First-principles data

WC run on tetragonal Sc4In3N7 (#139) finished: theoretical energy band gap = 0.37 eV
PBEsol run on tetragonal Li2BaCrO4 (#121) finished: atomic volume = 12.7 Å3/atom
PBEsol run on monoclinic AgHgInTe3 (#9) finished: theoretical energy band gap = 0.00 eV
PET-OMAD-S (machine-learned potential) run on In5BAs4Sb2 (P3m1) (remark: without LO-TO splitting) finished: highest Γ-point phonon frequency = 588 1/cm
PBEsol run on orthorhombic RuAuNi4Si6 (#25) finished: bulk modulus K = 183 GPa
HSE06 run on tetragonal Ni8B3C (#89), -1.2% isotropic strain within the (110) plane finished: atomic volume = 8.3 Å3/atom
SevenNet-l3i5 (machine-learned potential) run on tetragonal Ga2B3N3P2 (#119), 9 GPa finished: atomic volume = 9.4 Å3/atom
OFR2 run on tetragonal Ga2In3N5 (#139) finished: density of electronic states g(E) within roughly 0.2 eV on either side of the Fermi level = 0.086 states/eV per atom